Calculated properties

Rb4KH5 in R-3m, (11-20) surface, 6.2 Å film by DFT (LDA) => electron affinity 1.2 eV
LaAsS in Pnma, (010) facet, 7.9-Å-thick slab by DFT-HSE06 => electron affinity 4.2 eV
lanthanum sulfofluoride (LaSF) in P-6m2, (11-20) facet, 8.2-Å-thick slab by DFT-r2SCAN => electron affinity 3.1 eV
Sc5AlN6 in Cmmm, (010) facet, 13.2-Å-thick slab by DFT-HSE06 => electron affinity 2.7 eV